Calculated properties

BeCo2Si in Fm-3m, No. 225
functional: GGA-PBEsol
DOS near EF (about ±0.2 eV): 0.388 states/eV per atom
⟨vF⟩: 3.328 10⁵ m/s

(11-20) TiTaC2 surface in R-3m, No. 166, slab thickness = 4.6 Å
functional: WC
DOS near EF (about ±0.2 eV): 0.555 states/eV per atom

MnVO4 in Cmmm, (100) surface, 12.6 Å film
functional: GGA-PBEsol
DOS near EF (about ±0.2 eV): 0.481 states/eV per atom
spin polarization near EF: -40.43 %
max. atomic spin moment ms: 2.212 μ_B

(001) β-tin Si surface in I41/amd, No. 141, slab thickness = 6.6 Å
functional: GGA-PBEsol
remark: doubtful
DOS near EF (about ±0.2 eV): 0.404 states/eV per atom

(110) HfPdBi surface in I4mm, No. 107, slab thickness = 7.2 Å
functional: rev-vdW-DF2
DOS near EF (about ±0.2 eV): 0.881 states/eV per atom

bcc Nb
functional: GGA-PBE
DOS near EF (about ±0.2 eV): 1.487 states/eV per atom
⟨vF⟩: 5.707 10⁵ m/s

rutile-type CrO2
functional: r²SCAN
DOS near EF (about ±0.2 eV): 0.167 states/eV per atom
spin polarization near EF: 100 %
max. atomic spin moment ms: 2.241 μ_B

(10-10) EuIn2Bi2 surface in P-3m1, No. 164, slab thickness = 4.6 Å
functional: GGA-PBEsol
remark: doubtful
DOS near EF (about ±0.2 eV): 0.578 states/eV per atom
spin polarization near EF: 66.00 %

RhPb2 in I4/mcm
functional: GGA-PBE
DOS near EF (about ±0.2 eV): 0.571 states/eV per atom

TiSeTe in R3m, No. 160, nanosheet, thickness of 2 layers
functional: LDA
remark: doubtful
DOS near EF (about ±0.2 eV): 0.469 states/eV per atom

AuAg3, (0001) film, about 10 Å thick
functional: LDA
remark: doubtful
DOS near EF (about ±0.2 eV): 0.162 states/eV per atom

Fe3Ni2, (110) film, about 8 Å thick ({321} on the underlying cubic axes), with Mn for the outermost Fe
functional: GGA-PBEsol
DOS near EF (about ±0.2 eV): 1.048 states/eV per atom
spin polarization near EF: -57.95 %
max. atomic spin moment ms: 3.346 μ_B

InGa2AsSb2 in P3m1, No. 156
functional: PBEsol+D3(BJ)
DOS near EF (about ±0.2 eV): 0.079 states/eV per atom

(110) TiVC2 surface in P4/mmm, No. 123, slab thickness = 4.2 Å
functional: GGA-PBEsol
DOS near EF (about ±0.2 eV): 0.428 states/eV per atom

In2GaSeS3 in P3m1, No. 156, nanosheet, 1L
functional: PBEsol+D3(BJ)
DOS near EF (about ±0.2 eV): 0.413 states/eV per atom

(0001) NbCo3 surface in P63/mmc, No. 194, slab thickness = 4.1 Å
functional: RPBE
DOS near EF (about ±0.2 eV): 1.936 states/eV per atom